Calculated properties

HCOOH adsorbed on Ir(211) precovered with 1.6 acac per nm², 1.82 nm² cell, acac: acetylacetonate by optB88-vdW//rev-vdW-DF2 (remark: the same calculation in rev-vdW-DF2 missed its lab check on clean surfaces; the layer rearranges into a lower form than its reference; the search may have missed a lower arrangement of the layer; the clean surface's cell may differ in width) => change in adsorbate binding energy from the clean surface (positive = weakened, negative = strengthened) 0.08 eV
atomic C on acac-precovered Mo(110) (2.3 acac/nm²), 1.75 nm² cell, acac: acetylacetonate by rev-vdW-DF2 (remark: this method missed its lab check on clean surfaces; the layer has a lower arrangement that the search missed; the clean surface's cell may differ in width) => change in adsorbate binding energy from the clean surface (positive = weakened, negative = strengthened) -0.15 eV
CH3O adsorbed on Ru(10-15) precovered with 1.2 dmbd per nm², 1.69 nm² cell, dmbd: 2,3-dimethylbutadiene by rev-vdW-DF2 (remark: this method missed its lab check on clean surfaces; the clean surface's cell may differ in width) => change in adsorbate binding energy from the clean surface (positive = weakened, negative = strengthened) -0.03 eV